Simulation summary

Sc$_{2}$S (space group #129)
functional: DFT-LDA
remark: doubtful: it includes the strain energy of another functional's geometry
enthalpy of formation: -1.42 eV atom⁻¹

TaMoRuPt (space group Pmmm)
functional: PET-MAD-S 1.6 (machine-learned potential)
volume: 15.3 Å3/atom

AgGa$_{3}$As$_{2}$Te$_{2}$ (space group #115)
functional: HISS
volume: 26.2 Å3/atom

AlBN$_{2}$ (space group #160), uniaxially strained by -1.5% along [0001]
functional: HSE
calculated VBM–CBM gap: 4.30 eV